* Ti₈W₇(3 0 1) slab in P4₂/mnm, #136: r²SCAN WF 3.8 eV